Simulation summary

## wurtzite GaN (P63mc), Mn on Ga's site next to interstitial F, charge 0, spin 3/2, about Cs symmetry, nucleus: Ga with 4 N at 1.93 to 1.96 Å, 3.19 Å from the atom with the most spin, mean of 2 alike
hybrid DFT (HSE06) results
remark: the isotropic part lacks core polarization
A_iso(⁶⁹Ga): 21.3 MHz
b(⁶⁹Ga) (axial hf term, A∥ = a + 2b): 0.56 MHz